DFT results

We ran DFT (PBEsol) on SrPd5 (P6/mmm) (remark: doubtful) and found that its density of states at the Fermi level is 0.906 states/eV per atom.